[r2SCAN] Co₃Ru [P6₃/mmc]: magnetization M = 1.63 μ_B/atom
[r2SCAN] YNi₂B₃ [I4/mmm] (remark: the magnetic order is undecided): magnetization M = 0.00 μ_B/atom
[r2SCAN] KTe [I4/mcm]: magnetization M = 0.00 μ_B/atom
[r2SCAN] CeGdAu [Pnma]: magnetization M = 0.00 μ_B/atom
[r2SCAN] Cs₃Hg₄F₁₃ [I4/mmm] (remark: the magnetic order is undecided): magnetization M = 0.10 μ_B/atom
[r2SCAN] LiNiBeSi [I4/mmm]: magnetization M = 0.00 μ_B/atom
[PBE] Li₅Sr₂Ni₂N₄ [I4/mmm]: magnetization M = 0.00 μ_B/atom
[r2SCAN] LiLa₄AuO₈ [Cmmm]: magnetization M = 0.00 μ_B/atom
[PBEsol] Ac2CoScO6 [Fm-3m]: magnetization M = 0.00 μ_B/atom
[r2SCAN] CaMn₂Sb₂ [I4₁md]: magnetization M = 0.00 μ_B/atom
[r2SCAN] CaFeF₅ [C2/c]: magnetization M = 0.00 μ_B/atom
[r2SCAN] KCu₄Te₄ [P6̄m2]: magnetization M = 0.00 μ_B/atom
[r2SCAN] ThFe₄As₂ [P4₂/mnm]: magnetization M = 1.44 μ_B/atom
[r2SCAN+rVV10] BaGa₂Se₄ [I422]: magnetization M = 0.00 μ_B/atom
[r2SCAN] Ti₃Pt₃ZnSb₂ [Imm2]: magnetization M = 0.00 μ_B/atom
[r2SCAN] WCr₆Pt [Pm3̄]: magnetization M = 0.00 μ_B/atom
[r2SCAN] UIrSn [P6̄2m]: magnetization M = 0.00 μ_B/atom
[r2SCAN] K₂CrO₃ [Cmc2₁] (remark: the magnetic order is undecided): magnetization M = 0.33 μ_B/atom
[r2SCAN] Heusler Ru2TiGa [Fm-3m]: magnetization M = 0.00 μ_B/atom
[r2SCAN] Ba₂ScOsO₆ [P4/mmm]: magnetization M = 0.00 μ_B/atom
[r2SCAN+rVV10] CsCuCl₃ [P6₁22]: magnetization M = 0.00 μ_B/atom
[r2SCAN] LaIrBH [P4/nmm]: magnetization M = 0.00 μ_B/atom
[r2SCAN] Ni₂BeGe₂ [Pnma]: magnetization M = 0.00 μ_B/atom
[r2SCAN] RbCr₂RuO₈ [C2/m]: magnetization M = 0.00 μ_B/atom
[r2SCAN] BaLaMgRuO₆ [Pc]: magnetization M = 0.00 μ_B/atom
[r2SCAN0] Cs3LaCl6 [Fm-3m]: magnetization M = 0.00 μ_B/atom
[r2SCAN] LiBe₄AlN₄ [P2/m]: magnetization M = 0.00 μ_B/atom
[r2SCAN] TlW₂O₆ [Ima2]: magnetization M = 0.11 μ_B/atom
[r2SCAN] Tl₂AgCuF₆ [Fm3̄m]: magnetization M = 0.00 μ_B/atom
[r2SCAN+U] Ca₂MnOsO₆ [P2₁/c]: magnetization M = 0.00 μ_B/atom
[r2SCANh] MgHgF₃ [R3̄m]: magnetization M = 0.00 μ_B/atom
[PBE] HgSe [P4/nmm]: magnetization M = 0.00 μ_B/atom